Computed values

amorphous Ga-Zn oxide (Ga:Zn = 2:1), O atom (bonded to 2 Ga and 1 Zn; 2.54 Å from the defect) at interstitial H (charge -1; as a hydroxyl; nearest metals Zn at 2.4 Å, Ga at 2.4 Å, Ga at 2.4 Å, Zn at 2.5 Å and Ga at 2.6 Å) by DFT (r2SCAN) (remark: such values missed their lab check; a learned potential made the glass; metals trap two of the electrons; includes a lasting rearrangement of the glass) → ¹⁷O quadrupole coupling constant (C_Q) 3.99 MHz, EFG asymmetry parameter η 0.76
a-In–Ga–Zn–O with cation ratio In:Ga:Zn = 2:1:2, O atom (bonded to 2 In and 1 Ga; 3.29 Å from the defect) at interstitial H (charge +1; as a hydroxyl; nearest metals In at 2.6 Å, In at 2.7 Å, Ga at 2.7 Å, In at 2.8 Å and In at 3.0 Å) by HSE06 on r2SCAN geometries (remark: such values missed their lab check; a learned potential made the glass) → ¹⁷O quadrupole coupling constant (C_Q) 4.48 MHz
gallium zinc oxide (amorphous, 1 Ga per 2 Zn), O atom (bonded to 2 Ga and 2 Zn at 1.89 to 2.20 Å), defect-free, quenched sample 5 by r2SCAN with semicore states (remark: such values missed their lab check; a learned potential made the glass) → ¹⁷O quadrupole coupling constant (C_Q) 2.03 MHz
amorphous In2O3, O atom (bonded to 4 In; 3.04 Å from the defect) (the higher in coupling of 2 such) at an O vacancy holding one H (charge +1; as H on metal; the missing O was bonded to 4 In; nearest metals In at 2.0 Å, In at 2.4 Å, In at 2.5 Å, In at 2.6 Å and In at 3.4 Å) by LAK on r2SCAN geometries (remark: such values missed their lab check; a learned potential made the glass) → ¹⁷O quadrupole coupling constant (C_Q) 1.96 MHz
indium zinc oxide (amorphous, 5 In per 1 Zn), O atom (bonded to 3 In and 1 Zn; 3.68 Å from the defect) at interstitial H (charge -1; as a hydroxyl; nearest metals Zn at 2.4 Å, Zn at 2.4 Å, Zn at 2.5 Å, In at 2.5 Å and In at 3.1 Å) by HSE06 on r2SCAN geometries (remark: such values missed their lab check; a learned potential made the glass; metals trap two of the electrons, and in HSE06 such forms are almost never as stable as charge +1; includes a lasting rearrangement of the glass) → ¹⁷O quadrupole coupling constant (C_Q) -2.04 MHz
indium gallium oxide (amorphous, 1 In per 1 Ga), O atom (bonded to 1 In and 2 Ga; to 1 In and 3 Ga without the defect; 1.57 Å from the defect) at an O vacancy (charge +2; the missing O was bonded to 3 Ga; nearest metals Ga at 2.2 Å, Ga at 2.2 Å, Ga at 2.8 Å, Ga at 2.9 Å and Ga at 3.5 Å) by DFT (r2SCAN) (remark: such values missed their lab check; a learned potential made the glass) → ¹⁷O quadrupole coupling constant (C_Q) 5.56 MHz, EFG asymmetry parameter η 0.38
amorphous In-Ga-Zn oxide (In:Ga:Zn = 2:1:1), O atom (bonded to 1 In and 2 Ga; 2.68 Å from the defect) at an O vacancy holding one H (charge -1; as H on metal; the missing O was bonded to 3 In and 1 Zn; nearest metals In at 1.8 Å, In at 2.1 Å, Zn at 2.2 Å, In at 2.3 Å and Ga at 3.2 Å) by HSE06 on r2SCAN geometries (remark: such values missed their lab check; a learned potential made the glass; it may ionize in a larger cell; metals trap two of the electrons, and in HSE06 such forms are almost never as stable as charge +1) → ¹⁷O quadrupole coupling constant (C_Q) 5.77 MHz
amorphous In-Ga-Zn oxide (In:Ga:Zn = 1:1:2), O atom (bonded to 2 In and 1 Zn; 3.84 Å from the defect) at an O vacancy (charge +2; the missing O was bonded to 2 In and 2 Zn; nearest metals Zn at 2.3 Å, In at 2.3 Å, In at 2.3 Å, Zn at 2.8 Å and Zn at 3.2 Å) by DFT (r2SCAN) (remark: such values missed their lab check; a learned potential made the glass) → ¹⁷O quadrupole coupling constant (C_Q) 5.61 MHz, EFG asymmetry parameter η 0.36
amorphous In-Ga oxide (In:Ga = 2:1), O atom (bonded to 2 In and 1 Ga at 1.82 to 2.12 Å), defect-free, quenched sample 3 by r2SCAN with semicore states (remark: such values missed their lab check; a learned potential made the glass) → ¹⁷O quadrupole coupling constant (C_Q) 5.82 MHz
amorphous In-Ga-Zn oxide (In:Ga:Zn = 10:1:1), O atom (bonded to 3 In; 3.88 Å from the defect) at interstitial H (charge -1; as a hydroxyl; nearest metals In at 2.6 Å, In at 2.6 Å, In at 2.7 Å, In at 2.8 Å and In at 3.1 Å) by HSE06 on r2SCAN geometries (remark: such values missed their lab check; a learned potential made the glass; it may ionize in a larger cell; metals trap two of the electrons, and in HSE06 such forms are almost never as stable as charge +1) → ¹⁷O quadrupole coupling constant (C_Q) 5.04 MHz
a-In–Ga–Zn–O with cation ratio In:Ga:Zn = 1:1:4, O atom (neighbours Ga at 1.93 Å (which has 5 O), Zn at 2.02 Å (5 O), Ga at 2.05 Å (5 O), In at 2.20 Å (5 O); 2.44 Å from the defect) at interstitial H (charge -1; as H on metal; nearest metals Zn at 1.8 Å, Ga at 1.8 Å, Zn at 2.2 Å, Zn at 2.5 Å and Zn at 2.7 Å) by LAK on r2SCAN geometries (remark: such values missed their lab check; a learned potential made the glass; usually not the lowest form at this charge) → ¹⁷O quadrupole coupling constant (C_Q) 2.80 MHz, EFG asymmetry parameter η 0.35
indium gallium oxide (amorphous, 3 In per 1 Ga), O atom (bonded to 4 In; 2.51 Å from the defect) at interstitial H (charge -1; as H on metal; nearest metals In at 1.8 Å, In at 1.9 Å, In at 3.0 Å, In at 3.1 Å and In at 3.1 Å) by DFT (r2SCAN) (remark: such values missed their lab check; a learned potential made the glass; usually not the lowest form at this charge) → ¹⁷O quadrupole coupling constant (C_Q) 1.96 MHz, EFG asymmetry parameter η 0.39
a-In–Ga–Zn–O with cation ratio In:Ga:Zn = 2:3:1, O atom (bonded to 2 In and 1 Ga; 2.21 Å from the defect) at interstitial H (charge +1; as a hydroxyl; nearest metals Ga at 2.5 Å, In at 2.6 Å, In at 2.8 Å, In at 2.8 Å and In at 3.1 Å) by LAK on r2SCAN geometries (remark: such values missed their lab check; a learned potential made the glass) → ¹⁷O quadrupole coupling constant (C_Q) 3.09 MHz
gallium zinc oxide (amorphous, 1 Ga per 5 Zn), O atom (bonded to 1 Ga and 2 Zn; 2.81 Å from the defect) at an O vacancy holding two H (charge 0; as two H on metals; the missing O was bonded to 1 Ga and 3 Zn; nearest metals Ga at 1.8 Å, Zn at 2.0 Å, Zn at 2.7 Å, Zn at 2.8 Å and Zn at 3.1 Å) by HSE06 on r2SCAN geometries (remark: such values missed their lab check; a learned potential made the glass) → ¹⁷O quadrupole coupling constant (C_Q) 5.15 MHz
a-In–Ga–Zn–O with cation ratio In:Ga:Zn = 3:2:1, O atom (bonded to 2 In and 1 Ga at 1.82 to 2.27 Å), defect-free, quenched sample 6 by LAK on r2SCAN geometries (remark: such values missed their lab check; a learned potential made the glass) → ¹⁷O quadrupole coupling constant (C_Q) 4.86 MHz
amorphous In-Ga oxide (In:Ga = 1:2), O atom (bonded to 3 In and 1 Ga at 1.89 to 2.23 Å), defect-free, quenched sample 6 by r2SCAN with semicore states (remark: such values missed their lab check; a learned potential made the glass) → ¹⁷O quadrupole coupling constant (C_Q) 1.33 MHz